First-principles data

Crystal  Symmetry  System  Theory  Remark  Result
Ir(111) (clean surface)  -  W atom (in F4W; bonded to 4 F, and to Ir of the surface) of the adsorbed product of the step WF5* → WF4* + F* (earlier: WF6 dissociates at its bond to F), adsorbate coverage of 0.98 per nm²  RPBE ΔSCF on r²SCAN+rVV10 geometries  not checked against measurements; the product may have lower forms; less sure for a transition metal in a compound  shift in W 4f7/2 core ionisation energy (binding energy plus adsorbate-free surface work function) relative to tungsten attached to 6 F in WF₆ gas -5.79 eV
InGaZnO₄ (amorphous, low density, 5.53 g/cm³)  -  O atom (bonded to 2 In and 1 Ga at 1.81 to 2.11 Å), defect-free, melt-quenched sample 3  HSE06 on r²SCAN geometries  such values missed their lab check; a learned potential made the glass  oxygen-17 quadrupolar coupling C_Q 3.80 MHz
amorphous SiO2 with 4.1 OH per nm²  -  reaction O-[C5H13O2Si]* + Hf(MeCp)2Me(OMe) → O-Hf(MeCp)2(OMe)* + [C5H13O2Si]Me (Hf(MeCp)2Me(OMe) = methoxo(methyl)bis(methylcyclopentadienyl)hafnium) at a full inhibitor layer of trimethoxy(propyl)silane (bound by Si(nPr)(OMe)3 + H* → SiC5H13O2* + CH4O; 2.8 per nm²), less one molecule per cell,, 1.45 nm² cell  optB88-vdW//r²SCAN+rVV10  not checked against measurements; a spectator ligand has slipped on or left its metal; an unconfirmed saddle; one patch of a glass that a learned potential made; the slab has a lower form  apparent barrier (transition state vs. separated reactants) 1.22 eV; energy barrier with respect to the adsorbed state 2.42 eV
nickel monoaluminide  Pm-3m  step running along the [1-10] direction on the (110) facet, single-height step on vicinal (2 2 -1) with 5.7 Å wide terraces, no reconstruction, PBEsol lowest-energy edge at midpoint chemical potentials, minimum coordination number 7 at Al, 0.5 extra Al atoms per repeat unit with respect to the bulk and terraces, at the Ni site with coordination number 9 within 2.98 Å  PBEsol  -  outward displacement from the bulk position normal to the vicinal surface -0.16 angstrom; average bond length change relative to bulk -1.9 %; ε_d − E_F (occupied states only) -2.01 eV
Si2CN4  Aea2  In on Si's site  DD-RSH-CAM  a lower state may be missing; this method missed its lab check on levels  E_ZPL (electron capture, initial charge 0) 5.81 eV; reorganisation energy λ for electron capture by a centre of charge 0 1.19 eV; average phonon energy for electron capture in charge state 0 100 meV; lower limit on the Huang–Rhys factor for electron capture by a center of charge 0 12.0; classical barrier for nonradiative electron capture in the 0 charge state 4.47 eV; PL peak position for radiative electron capture by the 0 charge state 4.62 eV
interstitial O in amorphous In-Ga-Zn oxide (In:Ga:Zn = 3:1:1)  -  at a site where it rests at charge 0 as a peroxide ion, with O bonded to Zn at 1.97 Å, Ga at 2.04 Å, and O bonded to In at 2.09 Å, In at 2.19 Å  r2SCAN  a learned potential made the glass; not checked against measurements, and a related check on crystals missed; the RPA puts such levels lower in energy; one site in one model  (0/-2) thermodynamic transition level below the conduction band edge 0.29 eV
a regular Ge-O bond near the interface of GeO2 on Ge(001)  -  1.4 Å into the amorphous GeO2 from interface 1, total charge 0, reaction: Ge-O + HF → Ge-F + H-O  RPBE  one path at one site in one model; may include a change elsewhere in the stack; the bonds that change differ from those named; the reactants have a lower arrangement; not checked against measurements  reaction energy (negative = exothermic) 0.15 eV
bare Ru(0001) slab  -  reaction RuO4 → RuO3* + O*, slab cell with a surface area of 1.01 nm²  r²SCAN+rVV10  other bonds change too  Bader partial charge on the reacting O atom in the transition-state structure -0.95 e
gaseous P(NMe2)⁺  -  doublet, cation of: (dimethylamido)phosphorus  ωB97X-D3(BJ)  -  P–N interatomic distance 1.586 angstrom
gas-phase dissociative ionization e⁻ + SiF2(NEt2) → SiF(NEt2) + F⁺ + 2 e⁻  -  -  PBE0-D3(BJ)//ωB97X-D3(BJ)  not checked against measurements  thermodynamic threshold energy at 0 K 21.93 eV
Al(CH3CH(CH2)CH3)Br adsorbed on Al-terminated γ-TiAl(110)  -  -  rev-vdW-DF2  this method missed its lab check  E_f (vs. Al(s), HBr(g), CH₄(g), H₂(g)) -0.01 eV
GaN  P63mc  interstitial H at the I1 stacking fault on (0001), charge +1  HSE06 on r²SCAN geometries  not checked against measurements  minimum segregation energy over sites in the planar fault, for the side of the polar fault on which the defect has the lower energy, negative if bound to the fault 0.018 eV; dopant segregation energy at the most favorable site near the fault, taken from the side of the polar fault with the lower dopant energy, negative values meaning segregation is favored -0.025 eV
C₇H₃NO₄²⁻(aq)  -  singlet; ligand, in any protonation state: dipicolinate  B3LYP-D4/C-PCM with no outer waters  -  zero-point energy correction 243.1 kJ mol⁻¹
TiN(001)/amorphous SiO₂/TiN(001) with an excess of 1.7 O atoms nm⁻²  -  Si atom (bonded to 3 O at 1.59 to 1.74 Å and 1 Si at 2.36 Å; 1.4 Å from the defect's centre; 2.9 Å into the amorphous SiO2 from the electrode's outer plane) at an O vacancy (3.8 Å into the amorphous SiO2 from the electrode's outer plane) in a stack  r²SCAN ΔSCF  atoms' shifts narrowly missed their lab check; one small model of the interface; the oxide's binding energies are probably too high  Si 2p XPS peak position in binding energy (E_F = 0, calibrated to one measured peak) 102.43 eV
substrate-free HfO₂ film with a thickness of 5 cation layers, cut parallel to the (111) plane of the polar Pca21 crystal  -  polar direction [001], 1×2 periodicity, OH⁻/H⁺ adsorbed on the positive/negative surface, 3 of each ion per 90 Å² cell  r²SCAN+rVV10  not checked against measurements  avg. O bond length (O CN = 3, positive polar face) 2.18 angstrom; average net atomic charge (Bader) of oxygen with 3 cation neighbors at the polarization's positive face -1.33 e; avg. O bond length (O CN = 4, positive polar face) 2.17 angstrom; average net atomic charge (Bader) of oxygen with 4 cation neighbors at the polarization's positive face -1.33 e; avg. OH–cation bond length (CN 2, positive polar face) 2.19 angstrom; average Bader charge q_B of OH bridging 2 cations on the positively polarised face -0.69 e
insertion reaction MoO₂Cl₂ + SiF₂ → MoO₂(SiClF₂)Cl in the gas phase  -  -  ωB97M-V//ωB97X-D3(BJ)  this method missed its lab check on transition metals' reaction enthalpies; a species has a lower, rearranged form  ΔH_rxn at 298 K -100.0 kJ mol⁻¹; reaction Gibbs energy Δ_rG at 100 °C and 1 bar -42.1 kJ mol⁻¹; reaction Gibbs energy Δ_rG at 200 °C and 1 bar -25.6 kJ mol⁻¹; reaction Gibbs energy Δ_rG at 300 °C and 1 bar -9.1 kJ mol⁻¹; reaction Gibbs energy Δ_rG at 400 °C and 1 bar 7.3 kJ mol⁻¹